Calculated properties

When the (210) surface of antipolar orthorhombic (Pbca) ZrO2 (long axis a, with water at a chemical potential of -1.5 eV from a free molecule's energy at 0 K, lowest termination found) is calculated with r2SCAN+rVV10 (remark: this method missed its lab check), the surface energy is 1.60 J/m2.

When the (110) surface of zinc blende (F-43m) ZnO (with water at a chemical potential of -1.0 eV from a free molecule's energy at 0 K, lowest termination found) is calculated with r2SCAN+rVV10 (remark: this method missed its lab check), the surface energy is 0.94 J/m2.